Computed values

## Hf2TiRh4As4 [Pm]
DFT (r2SCAN) results
DOS at E_F with SOC: 0.69 per eV per atom

## CoIr6Pt [C2/m]
DFT (r2SCAN) results
DOS at E_F with SOC: 0.94 per eV per atom
cohesive energy with SOC: 5.98 eV atom⁻¹

## tetragonal Y2RhPt3Ga4 [P-4m2, tetragonal]
DFT (r2SCAN) results
DOS at E_F with SOC: 0.57 per eV per atom

## hexagonal ZrSbH [P-6m2, hexagonal]
DFT (r2SCAN) results
DOS at E_F with SOC: 0.004 per eV per atom